* (1 0 -4) FeCaF5 surface (space group P21/c), terminated by a half layer of F, with a half layer of CaFeF, a half layer of F and 2 F beneath: r²SCAN+U sphere-integrated magnetisation of the outermost iron atoms 3.98 μB
* MnPt8 (space group I4/mmm), (301) surface, ending in MnPt8 over MnPt8: r2SCAN sphere-integrated magnetisation of the outermost manganese atoms 4.24 μB
* (21-30) VS surface (space group P63/mmc), S-terminated, with 2 V, S and S beneath: r2SCAN sphere-integrated magnetisation of the outermost vanadium atoms 2.03 μB
* Mg3Cr2Al18 (space group Fd-3m), (110) surface, ending in half a plane of MgCr over 2 Al: r2SCAN sphere-integrated magnetisation of the outermost chromium atoms 3.53 μB